DFT results

At the r2SCAN meta-GGA level, orthorhombic ScZr2Ni in Cmcm, No. 63 shows an elongation of the Wulff shape of 1.08, an equilibrium crystal shape (ECS) flatness of 1.09, a percentage of total facet area from the dominant form in the equilibrium morphology of 25.6 %, a ⟨γ⟩_Wulff of 1.64 J/m2, an energy of formation for a particle 5 nanometres in size of 0.042 eV/atom and a sphericity (Wulff construction) of 0.95.

According to r2SCAN meta-GGA, orthorhombic TaAlGe in Fdd2, No. 43 has a net magnetic moment μ of 0.00 μB/atom.

Measurements on PtS (cooperite, P42/mmc) find a formation enthalpy of -81.6 kJ/mol. At the r2SCAN+rVV10 level, tetragonal platinum(II) sulfide in P42/m, No. 84 shows an enthalpy of formation of -0.50 eV/atom.

At the r2SCAN meta-GGA level, orthorhombic YAuAl in Pnma, No. 62 shows a shear modulus of elasticity of 51 GPa and an E of 131 GPa.

At the r2SCAN+U level, rhombohedral Ni16Sn15PO48 in R3, No. 146 shows a volume of 11.1 A^3/atom.

At the r2SCAN meta-GGA level, orthorhombic Tc2Co3Ga in Cmmm, No. 65 shows an enthalpy of formation of 0.01 eV/atom.

At the r2SCAN+rVV10 level, tetragonal Y4TaN5 in I4, No. 79 shows a K0 of 171 GPa.

According to r2SCAN meta-GGA, tetragonal Ac2SnTe in P4/mmm, No. 123 has a K0 of 48 GPa.

At the r2SCAN+rVV10 level, rhombohedral Ta8Ru in R-3, No. 148 shows a net magnetic moment μ of 0.00 μB/atom.

According to r2SCAN+rVV10, Nb2PdSe6 in C2/m has an elongation of the Wulff shape of 1.88, an equilibrium crystal shape (ECS) flatness of 2.39, a percentage of total facet area from the dominant form in the equilibrium morphology of 57 %, a ⟨γ⟩_Wulff of 0.381 J/m2, an energy of formation for a particle 5 nanometres in size of -0.723 eV/atom and a sphericity (Wulff construction) of 0.71.

At the HSE06+D3 level, tetragonal Li2SrSnTe4 in I-42m, No. 121 shows a theoretical electronic band gap of 1.09 eV.

At the r2SCAN+rVV10 level, hexagonal Ni2SbTe2 in P63/mmc, No. 194 shows a ρ_calc of 7.88 g cm⁻³, an E_hull (compound itself excluded from the hull) of -29 meV per atom, an E_coh per atom of 3.78 eV/atom and a total DOS at the Fermi energy of 0.43 per eV per atom.

According to r2SCAN+rVV10, the orthorhombic ThNbGe2(110) surface in Pnma, No. 62 has an E_surf of 1.56 J/m2.

According to r2SCAN meta-GGA, the (111) surface of Nd2Ru2O7 in Fd-3m has an E_surf of 1.09 J/m2.

At the r2SCAN+rVV10 level, triclinic Lu(ClO4)3·3H2O in P-1, No. 2 shows a theoretical electronic band gap of 6.51 eV.

According to r2SCAN+rVV10, trigonal SrCa2O3 in P-3m1, No. 164 has an enthalpy of formation of -3.19 eV/atom.